Computed values

monoclinic HfO2, vacancy–lanthanum complex (V_O–La_Hf), charge 0, spin 1/2, on the O site with 3 Hf at a mean 2.08 Å, about C1 symmetry, nucleus: Hf with 6 O at 2.06 to 2.17 Å, with the most spin by r²SCAN on HSE06 geometries (remark: hardly checked against measurements for such a metal; the orbital term is left out, and may be large; the isotropic part lacks core polarization) -> isotropic hyperfine coupling constant of ¹⁷⁷Hf 164 MHz, axial hyperfine constant b of hafnium-177 with A∥ = a + 2b 11.9 MHz